Simulation summary

formula	symmetry	system	theory	remark	result
Cs2TlInTe2	Pm	1 + 1 superlattice	r2SCAN meta-GGA	-	mean clamped-ion dielectric constant 6.277; direction-averaged n(0) 2.506
ordered ZnS0.2Se0.8	I-4, tetragonal	-	DFT (PBEsol)	doubtful: two programs disagree under PBEsol	mean clamped-ion dielectric constant 7.143; direction-averaged n(0) 2.673
Cs2TeF4Cl2	I4/mmm	-	r2SCAN meta-GGA	-	mean clamped-ion dielectric constant 2.309; direction-averaged n(0) 1.520; birefringence Δn (ne − no) 0.157
O6PbSnSr2	P21/c, monoclinic	-	DFT (PBEsol)	-	mean clamped-ion dielectric constant 5.476; direction-averaged n(0) 2.340
Ca2Y2AgAuTe6	Amm2	-2% biaxial strain in the (001) plane	r2SCAN meta-GGA	doubtful	mean clamped-ion dielectric constant 9.213; direction-averaged n(0) 3.035
Li2RaSe4Sn	I-42m, tetragonal	-	DFT (PBEsol)	-	mean clamped-ion dielectric constant 6.014; direction-averaged n(0) 2.452; birefringence Δn (ne − no) -0.028
ordered Mg0.5Hg0.25Zn0.25Se	Pmm2, orthorhombic	-	r2SCAN meta-GGA	-	mean clamped-ion dielectric constant 5.932; direction-averaged n(0) 2.436
ordered Mg0.5Cd0.5O	I-42d, tetragonal	-	AK13	-	mean clamped-ion dielectric constant 3.360; direction-averaged n(0) 1.833
LiNiScSi	F-43m, cubic	-	DFT (PBEsol)	doubtful	mean clamped-ion dielectric constant 20.07; direction-averaged n(0) 4.480
AgPb2S4Y	P2/m, monoclinic	on the lattice of YAgSn2S4	DFT (PBEsol)	doubtful	mean clamped-ion dielectric constant 12.06; direction-averaged n(0) 3.473
Cu2S2Sr	I4/mmm, tetragonal	-	DFT (PBEsol)	doubtful	mean clamped-ion dielectric constant 9.576; lattice thermal conductivity at room temperature, averaged over x, y and z 1.546 W/(m·K); phonon thermal conductivity κph in the plane normal to c at room temperature 1.694 W/(m·K); lattice thermal conductivity parallel to c (300 K) 1.248 W/(m·K); isotropic average of the lattice thermal conductivity tensor at room temperature in the absence of isotopic disorder 1.549 W/(m·K); direction-averaged n(0) 3.095
AlH6LiRb2	P-3m1, trigonal	-	r2SCAN meta-GGA	-	mean clamped-ion dielectric constant 2.934; direction-averaged n(0) 1.713; birefringence Δn (ne − no) 0.029
Mg5SSe2Te3Zn	Pm, monoclinic	-	DFT (PBEsol)	-	mean clamped-ion dielectric constant 5.687; direction-averaged n(0) 2.385
CaAgI2Br	C2	-	r²SCAN+D3(BJ)	-	mean clamped-ion dielectric constant 4.248; direction-averaged n(0) 2.061
FrHgLiS2	I-4m2, tetragonal	+1.5% shear strain between [110] and [001]	DFT (PBEsol)	doubtful	mean clamped-ion dielectric constant 5.967; direction-averaged n(0) 2.443
K6F4BrCl	C2/m	-	DFT (PBEsol)	-	mean clamped-ion dielectric constant 2.200; direction-averaged n(0) 1.483
BaHMgSb	P3m1, trigonal	-	N12	-	mean clamped-ion dielectric constant 10.04; direction-averaged n(0) 3.169; birefringence Δn (ne − no) -0.282
ordered Cs1.25K0.75S0.5Se0.5	Cm, monoclinic	-	r2SCAN meta-GGA	-	mean clamped-ion dielectric constant 3.211; direction-averaged n(0) 1.792
NaO4PPt	I4/mcm, tetragonal	-	DFT (PBEsol)	-	mean clamped-ion dielectric constant 3.263; direction-averaged n(0) 1.806; birefringence Δn (ne − no) 0.557
AuO6Sc3	P-1, triclinic	-	r²SCAN+D3(BJ)	-	mean clamped-ion dielectric constant 5.337; direction-averaged n(0) 2.310
NaS2TlZn	C2/m, monoclinic	on the lattice of NaTlCdS2	DFT (PBEsol)	doubtful	mean clamped-ion dielectric constant 6.147; direction-averaged n(0) 2.479
Ba2O5W	C2/c, monoclinic	-	r2SCAN meta-GGA	-	mean clamped-ion dielectric constant 4.346; direction-averaged n(0) 2.085
ordered AgAlSe1.5Te0.5	C2, monoclinic	-2% biaxial strain in the (001) plane	DFT (PBEsol)	doubtful	mean clamped-ion dielectric constant 7.885; direction-averaged n(0) 2.808
Cs2Zn3Zr2S8	P-1	-	r2SCAN meta-GGA	-	mean clamped-ion dielectric constant 4.988; direction-averaged n(0) 2.233